Computed values

TaV8W3 in No. 156 by DFT (r2SCAN) -> states at Fermi level with spin-orbit coupling 0.54 per eV per atom, cohesive energy with spin-orbit coupling 5.68 eV/atom
CaIrZnAl in C2/m by DFT (r2SCAN) -> states at Fermi level with spin-orbit coupling 0.49 per eV per atom, cohesive energy with spin-orbit coupling 3.96 eV/atom
CaPtSb in No. 62 by DFT (r2SCAN) -> states at Fermi level with spin-orbit coupling 0.42 per eV per atom
Ti3AuAl2 in No. 123 by DFT (r2SCAN) -> states at Fermi level with spin-orbit coupling 0.60 per eV per atom
Sc2Ir5GaB2 in No. 127 by DFT (r2SCAN) -> states at Fermi level with spin-orbit coupling 0.11 per eV per atom
Ir2TiAl in No. 139 by DFT (r2SCAN) -> states at Fermi level with spin-orbit coupling 0.23 per eV per atom, cohesive energy with spin-orbit coupling 6.31 eV/atom
Pd2Au5Zn5 in No. 12 by DFT (r2SCAN) -> states at Fermi level with spin-orbit coupling 0.31 per eV per atom
CrNi4Pt7 in No. 2 by DFT (r2SCAN) -> states at Fermi level with spin-orbit coupling 1.01 per eV per atom, cohesive energy with spin-orbit coupling 4.94 eV/atom
NiAu7Zn4 in No. 2 by DFT (r2SCAN) -> states at Fermi level with spin-orbit coupling 0.29 per eV per atom
Nb2IrSi2 in No. 12 by DFT (r2SCAN) -> states at Fermi level with spin-orbit coupling 0.37 per eV per atom, cohesive energy with spin-orbit coupling 6.40 eV/atom
Hf3Co2Au in No. 123 by DFT (r2SCAN) -> states at Fermi level with spin-orbit coupling 0.62 per eV per atom
Ba2LaRh4Sb3 in No. 115 by DFT (r2SCAN) -> states at Fermi level with spin-orbit coupling 0.56 per eV per atom
IrPtSn2 in No. 51 by DFT (r2SCAN) -> states at Fermi level with spin-orbit coupling 0.39 per eV per atom
BaAuIn2Si in I4mm by DFT (r2SCAN) -> states at Fermi level with spin-orbit coupling 0.31 per eV per atom
Y2TaMnSi2 in No. 115 by DFT (r2SCAN) -> states at Fermi level with spin-orbit coupling 0.43 per eV per atom, cohesive energy with spin-orbit coupling 5.32 eV/atom
Y2Au2Sn in No. 127 by DFT (r2SCAN) -> states at Fermi level with spin-orbit coupling 0.35 per eV per atom
HgAuUTe3 in No. 63 by r²SCAN+rVV10 -> states at Fermi level with spin-orbit coupling 0.35 per eV per atom
Ta5CuS in No. 216 by DFT (r2SCAN) -> states at Fermi level with spin-orbit coupling 0.36 per eV per atom, cohesive energy with spin-orbit coupling 6.65 eV/atom
Sr2GaIrO6 in C2/m by DFT (r2SCAN) -> states at Fermi level with spin-orbit coupling 0.18 per eV per atom
Mg2Au3 in Fdd2 by DFT (r2SCAN) -> states at Fermi level with spin-orbit coupling 0.27 per eV per atom
Hf6Sn2Si in No. 189 by DFT (r2SCAN) -> states at Fermi level with spin-orbit coupling 0.34 per eV per atom
Y2HfP3 in No. 139 by DFT (r2SCAN) -> states at Fermi level with spin-orbit coupling 0.24 per eV per atom, cohesive energy with spin-orbit coupling 5.73 eV/atom
Pr2Re3Si5 in No. 128 by DFT (r2SCAN) -> states at Fermi level with spin-orbit coupling 0.38 per eV per atom
Ir6Zn5Sn in No. 71 by DFT (r2SCAN) -> states at Fermi level with spin-orbit coupling 0.35 per eV per atom
Sc3PdAuIn3 in No. 174 by DFT (r2SCAN) -> states at Fermi level with spin-orbit coupling 0.57 per eV per atom
La2NiPt3Ge4 in No. 115 by DFT (r2SCAN) -> states at Fermi level with spin-orbit coupling 0.57 per eV per atom
Ca2Au3Al4Si in P-4m2 by DFT (r2SCAN) -> states at Fermi level with spin-orbit coupling 0.40 per eV per atom
Ni6InBi in No. 123 by DFT (r2SCAN) -> states at Fermi level with spin-orbit coupling 0.58 per eV per atom
TaPdPt6 in No. 123 by DFT (r2SCAN) -> states at Fermi level with spin-orbit coupling 0.93 per eV per atom
InHfTe2 in No. 164 by r²SCAN+rVV10 -> states at Fermi level with spin-orbit coupling 0.37 per eV per atom
KLuCu2Sb2 in No. 164 by r²SCAN+rVV10 -> states at Fermi level with spin-orbit coupling 0.18 per eV per atom
Ni3Pt3Al2 in No. 47 by DFT (r2SCAN) -> states at Fermi level with spin-orbit coupling 0.46 per eV per atom, cohesive energy with spin-orbit coupling 5.16 eV/atom